LDA predicts that 2D SnSe (monolayer, SnS prototype) (biaxial strain ε = +1%, relaxation started from a polar configuration) (remark: not checked against measurements) has a 2D stress along the armchair axis (positive if tensile) of 0.65 N/m and a 2D stress along the zigzag axis (positive if tensile) of 0.78 N/m. r2SCAN+rVV10 predicts that an SnS-type monolayer of GeS (at +2% strain along the zigzag axis with the other axis held, relaxed from a polar start) (remark: not checked against measurements) has a 2D stress along the armchair axis (positive if tensile) of 0.36 N/m and a 2D stress along the zigzag axis (positive if tensile) of 1.00 N/m. r2SCAN+rVV10 gives SnS-type monolayer SnS (biaxial strain ε = +1%, relaxation started from a polar configuration) (remark: not checked against measurements) a 2D stress along the armchair axis (positive if tensile) of 0.30 N/m and a 2D stress along the zigzag axis (positive if tensile) of 0.56 N/m. LDA gives 2D GeSe (monolayer, SnS prototype) (biaxial strain ε = +1%, relaxation started from a polar configuration) (remark: not checked against measurements) a 2D stress along the armchair axis (positive if tensile) of 0.58 N/m and a 2D stress along the zigzag axis (positive if tensile) of 0.84 N/m.